First-principles data

r2SCAN on HSE06 geometries run on beta-Si3N4 in P63/m, Hg on Si's site, charge -3, spin 1/2, about Cs symmetry, nucleus: N with 3 Si at 1.72 to 1.77 Å, 3.09 Å from the atom with the most spin, mean of 2 alike (remark: this charge is never the stable one) finished: ¹⁴N nuclear quadrupole coupling constant = -2.29 MHz, spin density integrated over the atom's Voronoi cell = 0.021 electrons
r2SCAN on HSE06 geometries run on wurtzite aluminum nitride in P6_3mc, hexagonal, hydrogen interstitial next to lithium on the aluminum site (H_i–Li_Al), charge 0, spin 1/2, about Cs symmetry, nucleus: N with 3 Al at 1.89 to 1.93 Å and 1 Li at 2.10 Å, with the most spin finished: ¹⁴N nuclear quadrupole coupling constant = 5.07 MHz, spin density integrated over the atom's Voronoi cell = 0.685 electrons
r2SCAN on HSE06 geometries run on c-boron nitride, silicon on the boron site next to silicon on the boron site (SiB–SiB), charge +1, spin 1/2, about C2v symmetry, nucleus: N with 3 B at 1.57 Å and 1 Si at 1.73 Å, 1.73 Å from the atom with the most spin, mean of 2 alike finished: ¹⁴N nuclear quadrupole coupling constant = -0.74 MHz, spin density integrated over the atom's Voronoi cell = 0.007 electrons